## full-Heusler AuBa₂Sb
r2SCAN+D3(BJ) results
theoretical smallest direct gap: 1.230 eV